First-principles data

According to DD-PBE0, an interstitial O₂ molecule in a-InGaO with In:Ga = 1:1 (remark: a learned potential made the glass; not checked against measurements, and a related check on crystals missed) has a standard deviation over sites beside voids of the effective correlation energy U of 0.54 eV.
According to DD-PBE0, an interstitial O2 molecule in amorphous Ga2O3 (remark: a learned potential made the glass; not checked against measurements, and a related check on crystals missed) has a standard deviation over sites beside voids of the effective correlation energy U of 0.63 eV.